First-principles data

Formula & Symmetry & Method & Remark & Result \\
\hline
CuPt-ordered AlAs2Ga & - & HSE06+D3 & without LO-TO splitting & highest zone-center phonon 383 cm-1 \\
La3O12Sc5 & Ia-3d, no. 230 & r2SCAN & - & lattice thermal conductivity in its best direction at 300 K by the Boltzmann equation in r2SCAN 3.78 W/(m K) \\